First-principles data

ligand-exchange reaction SiH(CH3)2(N(CH3)2) + Al(CH3)3 → Si(CH3)3(N(CH3)2) + AlH(CH3)2 in the gas phase by PW6B95-D3(BJ)//ωB97X-D3(BJ) (remark: not checked against measurements) → Δ‡H at 298 K (singlet PES, referenced to separated reactants) 55.5 kJ/mol
the gas-phase protolysis SiBr2F2 + HF → SiBrF3 + HBr by PW6B95-D3(BJ)//ωB97X-D3(BJ) (remark: the same calculation in ωB97M-V missed its lab check on activation energies) → Δ‡H at 298 K (singlet PES, referenced to separated reactants) 100.8 kJ/mol
gas-phase reaction Al(CH3)2(NH2) + NH3 → Al(CH3)(NH2)2 + CH4 by r²SCAN-D4//ωB97X-D3(BJ) (remark: the same calculation in ωB97M-V missed its lab check on activation energies) → Δ‡H at 298 K (singlet PES, referenced to separated reactants) 18.5 kJ/mol
gas-phase insertion reaction of SiCl2 with Si(CH3)4 giving CH3Si(CH3)2SiCl2CH3 by PW6B95-D3(BJ)//ωB97X-D3(BJ) (remark: the same calculation in ωB97M-V missed its lab check on activation energies) → Δ‡H at 298 K (singlet PES, referenced to separated reactants) 96.2 kJ/mol
the gas-phase protolysis ScCp2Cl + HCOOH → Sc(HCOO)Cp2 + HCl by ωB97M-V//ωB97X-D3(BJ) (remark: this method missed its lab check on activation energies) → Δ‡H at 298 K (singlet PES, referenced to separated reactants) -29.0 kJ/mol
gas-phase ligand exchange between TaH2Br3 and SiH4 to form TaH3Br2 and SiH3Br by PW6B95-D3(BJ)//ωB97X-D3(BJ) (remark: not checked against measurements; the saddle lies below the separated products) → Δ‡H at 298 K (singlet PES, referenced to separated reactants) 73.5 kJ/mol
the gas-phase abstraction Rh(MeCp)(chd) + NH2 → Rh(cyclo[CH2CHCHCHCHCH])(MeCp) + NH3, chd: 1,3-cyclohexadiene by PBE0-D3(BJ)//ωB97X-D3(BJ) (remark: the same calculation in ωB97M-V missed its lab check on activation energies) → ΔH‡ (298 K, doublet path, vs. separated reactants) -7.3 kJ/mol
gas-phase reaction Al(CH3)(NH2)2 + NH3 → Al(NH2)3 + CH4 by r²SCAN-D4//ωB97X-D3(BJ) (remark: the same calculation in ωB97M-V missed its lab check on activation energies) → Δ‡H at 298 K (singlet PES, referenced to separated reactants) 28.8 kJ/mol